When the surface reaction Ti(N(CH₃)₂)2Cl₂(ads) + AlH₂(ads) → Ti(N(CH₃)₂)2Cl(ads) + AlH₂Cl(ads) on aluminum-terminated γ-TiAl(110) is calculated with optB88-vdW//rev-vdW-DF2 (remark: this method puts whole depositions too far uphill; a bond is so stretched that an adsorbate may be little more than its pieces), the reaction energy (each species adsorbed separately) is -0.19 eV.
When cubic Rh (rhodium metal) (Fm3̄m) (under isotropic tensile stress) is calculated with RPBE (remark: past the first instability in r2SCAN), the hydrostatic tensile stress (at 10% mean linear strain) is 31.6 GPa, the hydrostatic tensile stress (at 12% mean linear strain) is 32.4 GPa, the hydrostatic tensile stress (at 14% mean linear strain) is 32.3 GPa and the hydrostatic tensile stress (at 16% mean linear strain) is 31.5 GPa.
We ran optB88-vdW//rev-vdW-DF2 on AlCl3 adsorbed on Al-terminated θ-CuAl2(001) (remark: the same calculation in rev-vdW-DF2 missed its lab check) and found that its adsorption energy (negative if bound) is -1.92 eV and its formation energy (against Al(s), HCl(g) and H2(g)) is -5.21 eV.
When the Zn interstitial (Znᵢ) in GaAs (gallium(III) arsenide) is calculated with HSE06 (remark: a lower state may be missing; spin-orbit coupling matters here, and is left out; this method missed its lab check), the transition level above valence band (+2/+1) is 0.97 eV, the transition level below conduction band (+2/+1) is 0.39 eV, the transition level above valence band (+1/0) is 1.24 eV and the transition level below conduction band (+1/0) is 0.11 eV.
We ran rev-vdW-DF2 on Al(C2H5)2(dmap) adsorbed on Al/Ni-terminated NiAl(110) (dmap: 1-dimethylamino-2-propoxide) (remark: this method missed its lab check) and found that its adsorption energy (negative if bound) is -1.71 eV and its formation energy (against Al(s), CH4(g), H2O(g), NH3(g) and H2(g)) is 4.09 eV.
We ran ωB97M-V//ωB97X-D3(BJ) on the reaction WCl₄(NH₂)⁺(g) → WCl₄(g) + NH₂⁺(g) (remark: not checked against measurements) and found that its dissociation energy at 0 K is 5.62 eV.
We ran B2GP-PLYP-D3(BJ)//ωB97X-D3(BJ) on the fragmentation of gaseous Pd(O₂CH) into Pd⁻ and O₂CH upon electron attachment (remark: not checked against measurements) and found that its thermochemical threshold energy at 0 K is 2.58 eV.
When an O atom (bonded to 2 Ga and 1 Zn; 3.89 Å from the defect) at an O vacancy holding one H (charge +1; as H on metal; the missing O was bonded to 2 Ga and 1 Zn; nearest metals Ga at 2.0 Å, Ga at 2.0 Å, Zn at 2.9 Å, Ga at 3.2 Å and Ga at 3.3 Å) in amorphous multicomponent oxide with In, Ga and Zn cations in a mole ratio of 1:3:2 is calculated with r2SCAN (remark: not checked against measurements; a learned potential made the glass; without the cell's charged background, about 0.2 eV higher per unit of positive charge; with the core hole its sign may differ), the initial-state O 1s binding-energy shift (relative to its element's mean in the defect-free film) is -0.27 eV and the initial-state O 1s binding-energy shift (relative to the same atom without the defect) is 0.01 eV.
We ran ωB97M-V/SMD//B3LYP-D4 on the first activated complex in the rupture of the Si-O bond of the SiO₂ model cluster Si(OSiH₃)F₂-OSiH₃ by the combined action of HF and H₃O⁺ in aqueous medium (3 further explicit waters, etchant at 1 mol/L, its parts already together, associative path; at this point: Si-F forms and H transfer) and found that its Si-O Wiberg bond order (bond to the leaving group) is 0.73, its intrinsic atomic orbital charge on the central Si is 2.01 e, its intrinsic atomic orbital charge on the leaving O is -1.02 e and its Si-F Wiberg bond order (forming bond) is 0.27.
When the homogeneous gas reaction in which Ni(CO)₃ oxidatively adds H₂ to afford NiH₂(CO)₃ is calculated with PBE0-D3(BJ)//ωB97X-D3(BJ) (remark: the same calculation in ωB97M-V missed its lab check on transition metals' reaction enthalpies; a species has a lower, rearranged form; the path may end in a higher isomer of the product), the reaction enthalpy at 298 K is 58.3 kJ/mol.
We ran DD-RSH-CAM on interstitial H in α-Al2O3 (R-3c) and found that its distance from the H atom to its nearest neighbour, O (charge +1) is 0.97 Å and its distance from the H atom to its nearest neighbour, Al (charge -1) is 1.66 Å.
When a substrate-free ZrO₂ film with a thickness of 4 cation layers, cut parallel to the (001) plane of the polar Pca21 crystal (polarization along c, 1 F⁻ adsorbed on the positive surface and 1 O replaced by F on the negative surface per 27 Å² cell) is calculated with HSE06 on r²SCAN+rVV10 geometries (remark: this method missed its lab check; the k-mesh can miss a band edge), the ionisation energy (from the bulk band edge, polarization's positive face) is 7.50 eV and the ionisation energy (from the bulk band edge, polarization's negative face) is 8.65 eV.
We ran r²SCAN on r²SCAN+rVV10 geometries on the reaction B-N + NH3 → B-NH2 + H-N of one molecule with one B-N bond in non-crystalline sp² BN (at a typical 1.46 Å bond making B–N–B angles of 106° and 128°, target B bonded to 3 N, leaving N to 3 B) (remark: barely checked against measurements; the glass is a bond-switching model; other bonds change too; probably about 0.2 eV too low, to judge by coupled cluster on molecules; the highest of 2 saddles) and found that its transition-state energy (relative to the free gas and the empty glass) is 2.33 eV.
We ran rev-vdW-DF2//r²SCAN+rVV10 on the reaction Co* + 2 HCl(g) + NH3(g) → CoCl2(NH3)(g) + H2(g) at the added Co atom (originally bonded to 3 Co) on Co(0001) with one atom added on the surface (1.31 nm² surface cell) (remark: not checked against measurements) and found that its overall reaction energy per atom removed is -0.72 eV.
We ran rev-vdW-DF2 on the reaction CHC* + O* → C2* + OH* on Ru(10-11) (remark: not checked against measurements) and found that its reaction energy (each species adsorbed separately) is 1.00 eV.
When Hf on Cd's site in wurtzite CdS (P63mc) is calculated with HSE06 (remark: a further charge may be stable), the highest stable charge is 2 e and the lowest stable charge is 0.00 e.